{"formula": "aqueous [Pd(SO₄)(OH)(H₂O)₂]⁻ ion", "case": "square planar, singlet, ligand bound by 1 sulfuryl O; ligand, in any protonation state: sulfate", "xc": "ωB97M-V/SMD//B3LYP-D4 with no outer waters", "Wiberg bond order from Pd to the ligand's sulfuryl O": 0.38, "Wiberg bond order of the Pd–hydroxide bond": 0.54, "Pd–OH2 Wiberg bond index": 0.25}